gas-phase reaction SbPhCl2 → SbCl2 + Ph by PBE0-D3(BJ) -> length of the Sb-C bond to the dissociating ligand before dissociation 2.127 angstrom, overall Wiberg-Mayer bond order between the leaving ligand and the rest of the complex 0.91, relaxed force constant of the cleaved bond, before cleavage 227 N/m, Σq_Bader over the atoms of the leaving ligand, reactant state -0.32 e, vertical bond dissociation energy, electronic energy only 295 kJ/mol